DFT results

Formula	Symmetry	Theory	Lowest optical phonon frequency at Γ (imaginary shown as negative) [1/cm]
Hf3GaC	Cmcm, #63	DFT-PBEsol	87.98